compound  symmetry  system  method  remark  result
monoclinic hafnium dioxide  -  complex of Si substituting for Hf and Sn substituting for Hf, charge -1, spin 1/2, about C1 symmetry, nucleus: O with 3 Hf at 2.16 to 2.21 Å, 1 Sn at 2.28 Å and 1 O at 2.48 Å, 2.28 Å from the atom with the most spin  PBEsol on HSE06 geometries  this charge is never the stable one  a_iso(¹⁷O) -102 MHz; anisotropic ¹⁷O hyperfine coupling constant b (A∥ = a + 2b) -16.2 MHz; e²qQ/h for ¹⁷O -1.45 MHz; site spin magnetisation (Voronoi-cell integration) 0.120 electrons
monoclinic zirconium oxide  P2₁/c  complex of Ge substituting for Zr and Nb substituting for Zr, charge 0, spin 1/2, about C1 symmetry, nucleus: O with 1 Nb at 2.07 Å and 2 Zr at 2.11 to 2.20 Å, 2.6 Å from the atom with the most spin  DD-PBE0 on HSE06 geometries  this charge is never the stable one  a_iso(¹⁷O) -48.7 MHz; anisotropic ¹⁷O hyperfine coupling constant b (A∥ = a + 2b) -6.85 MHz; e²qQ/h for ¹⁷O -1.45 MHz; site spin magnetisation (Voronoi-cell integration) 0.059 electrons
α-aluminium oxide  -  complex of C substituting for Al and Mg substituting for Al, charge +2, spin 1, about C1 symmetry, nucleus: O with 3 Al at 1.79 to 1.87 Å, 2.55 Å from the atom with the most spin  r²SCAN on HSE06 geometries  in a test radical the isotropic part was over 25% off the all-electron value  a_iso(¹⁷O) -10.1 MHz; anisotropic ¹⁷O hyperfine coupling constant b (A∥ = a + 2b) -6.06 MHz
ordered Hf₀.₅Zr₀.₅O₂  Pc  complex of Al substituting for Hf and W substituting for Hf, polar orthorhombic phase, Hf and Zr in alternate (001) planes, charge 0, spin 1/2, about C1 symmetry, nucleus: O with 1 Al at 2.07 Å, 2 Zr at 2.16 to 2.35 Å and 1 W at 2.23 Å, 2.23 Å from the atom with the most spin  PBEsol on HSE06 geometries  -  a_iso(¹⁷O) -0.46 MHz; anisotropic ¹⁷O hyperfine coupling constant b (A∥ = a + 2b) -4.22 MHz; e²qQ/h for ¹⁷O -1.30 MHz; site spin magnetisation (Voronoi-cell integration) 0.033 electrons